Simulation summary

According to r2SCAN meta-GGA, substitutional N on the As site at the (111) intrinsic stacking fault in cubic aluminum arsenide (F-43m) (charge state 0) (remark: not checked against measurements) has an E_seg at the site nearest the fault plane, negative for binding of 0.007 eV, a minimum segregation energy among sites near the fault, negative if attractive of -0.004 eV and a change in fault energy per 1% of sites, estimated for a dilute random solid solution of -1.0 mJ/m².
At the RPBE//rev-vdW-DF2 level, the reaction RuCl4* + AlH2* → AlH2Cl* + RuCl3* on the Al-terminated RuAl(100) surface shows a ΔE‡ from the separately adsorbed reactants of 0.88 eV.
According to rev-vdW-DF2, the band of the antisymmetric C-H stretch of CH2 bonded to C and N (2 modes per cell) at the reacting site after the step O-H* + Hf(NEtMe)4 → O-Hf(NEtMe)3* + HNEtMe on Ge(100)-(2×1):H,OH (one of each per dimer, OH at the same end of every dimer in a row) (in-plane cell area of 1.3 nm²) (remark: not checked against measurements; the product may have lower forms) has an IIR per cell (E ⊥ surface) of 34 km/mol.
At the r2SCAN+rVV10 level, Ir(111) with adsorbed BCl3 and no other surface species or termination layer (non-dissociative adsorption, θ = 0.98 nm⁻²) (remark: at best metastable, as a reacted form is lower in r2SCAN+rVV10) shows a shortest bond from adsorbate Cl to surface Ir of 2.42 Å, a shortest bond from adsorbate B to surface Ir of 2.12 Å and a largest change in B-Cl bond length on adsorption of 0.231 Å.
At the RPBE on rescaled r2SCAN geometries level, Cl trapped at a vacancy of Ta in Ta2N (P-31m) (Cl next to 5 Ta and 4 N, including the vacancy's formation, Cl taken from Cl2 gas, removed Ta referred to the pure element) (remark: not checked against measurements) shows an E_sol (no ZPE) of 3.34 eV and a ZPE-corrected solution energy (ZPE from r2SCAN) of 3.37 eV.
At the scalar-relativistic Hartree-Fock level, a free pair of neutral silicon and germanium atoms (lowest-energy state found, with respect to the isolated atoms) (remark: not checked against measurements) shows a potential energy of interaction with the atoms 0.2 Å apart of 8536.3 eV, a potential energy of interaction with the atoms 0.25 Å apart of 5345.7 eV, a potential energy of interaction with the atoms 0.3 Å apart of 3491.1 eV, a potential energy of interaction with the atoms 0.35 Å apart of 2352.8 eV, a potential energy of interaction with the atoms 0.4 Å apart of 1645.8 eV and a potential energy of interaction with the atoms 0.45 Å apart of 1193.9 eV.
At the harmonic transition-state theory on r2SCAN+rVV10//rev-vdW-DF2 level, the reaction CH3C(CH)(CH3)NH2* → CH3C(CH)CH3* + NH2* on Cu(111) (remark: the same calculation in rev-vdW-DF2 missed its lab check on barriers) shows a log10 of the rate constant of the forward reaction in s⁻¹ at 200 °C of 1.8, a log10 of the rate constant of the forward reaction in s⁻¹ at 300 °C of 3.9, a log10 of the rate constant of the forward reaction in s⁻¹ at 400 °C of 5.4 and a common logarithm of the rate constant of the back reaction in s⁻¹ per site, at 300 °C and unit coverages of 2.3.
At the r2SCAN-D4//PBE0-D3(BJ) level, the gas-phase reaction SeH(NEt2) → Se + HNEt2 (remark: not checked against measurements; the saddle lies below the separated products; the products need a change of spin) shows a HTS − H_reactants at 298 K, single step of 123.8 kJ mol⁻¹.
At the PBE0-D3(BJ)//ωB97X-D3(BJ) level, the gas-phase ion-pair formation e⁻ + GeMe3(tBu) → GeMe3⁻ + tBu⁺ + e⁻ (remark: not checked against measurements) shows a thermochemical onset at 0 K of 8.54 eV.
At the r2SCAN meta-GGA level, H at an interstitial site complexed with a Si substitutional on Ga (H_i–Si_Ga) in monoclinic gallia (charge 0, at a 4-fold site of Ga, C1 symmetry, local vibrational mode: the 5th highest of 5, mainly a stretch of O-Si) (remark: its lab check passed, but had no case like this; may lie within the host's longitudinal optical band) shows a ν_harm of 820 cm-1.
According to LAK on r2SCAN geometries, a Zn atom (bonded to 4 O; 2.98 Å from the defect) at an O vacancy (charge +2; the missing O was bonded to 1 In and 2 Zn; nearest metals In at 2.1 Å, Zn at 2.3 Å, Zn at 3.0 Å, Ga at 3.3 Å and Zn at 3.4 Å) in amorphous In-Ga-Zn-O (In:Ga:Zn = 1:3:6) (remark: such values missed their lab check; a learned potential made the glass) has a ⁶⁷Zn NQCC (C_Q) of 15.8 MHz.
At the r2SCAN-D4//ωB97X-D3(BJ) level, gaseous V(OH) (name: hydroxovanadium) (remark: the triplet is spin-contaminated, so the true gap may differ much) shows an E(triplet) − E(quintet) of 0.80 eV.